formula & system & functional & remark & energy barrier for the surface reaction from the adsorbed initial state [eV] & E$_{TS}$ − E(separately adsorbed products) [eV] \\
\hline
HCOOH* decomposition into HCO* and OH* on the Ir(111) surface carrying 1.9 acac groups per nm² & 1.61 nm² cell, acac: acetylacetonate & r2SCAN+rVV10//rev-vdW-DF2 & the same calculation in rev-vdW-DF2 missed its lab check on clean surfaces' barriers & 0.24 & 0.39 \\